At the r2SCAN+rVV10 level, the band of the rock of CH3 bonded to C (mixed with the C-C stretch of CH3 bonded to C; the 3rd highest in wavenumber of 5 such; 4 modes per cell) at the reacting site after the step O-SiMe3* + [AlMe2(OiPr)]2 → O-Al2Me3(OiPr)2* + SiMe4 (earlier: SiMe3(NMe2) binds at O-H and loses NMe2 as HNMe2) on α-cristobalite SiO2(101) with a single-silanol density of 4.9 nm⁻² (1.6 nm² cell) (remark: such values missed their lab check in r2SCAN+rVV10; the product may have lower forms) shows a mean harmonic wavenumber weighted by IR intensity of 934 cm^-1 and a harmonic band position after H → D exchange of 714 cm^-1.